## fcc Cu Σ5(210)[001] STGB (S on a host site at the boundary), one S atom per 0.14 nm² of boundary, pulled along its normal at 0 K with the lateral lattice held, 30-site bicrystal 3.6 Å across at its narrowest with boundaries 12 Å apart
RPBE results
remark: not checked against measurements; less sure, as a step didn't converge; the boundary with S gave way in part first, so it may depend much on the loading steps
segregation-induced change in ideal GB tensile strength relative to the clean GB: -32.9 %